Calculations on Y-doped wurtzite AlN with Y on 33.3% of cation sites (uniform switching path through layered-hexagonal, (0001) film, ε_biax = 0%, one quasirandom Al₃₂Y₁₆N₄₈ cell) with GGA-PBEsol yield a Psp (half the switching charge along c) of 104.3 μC/cm2.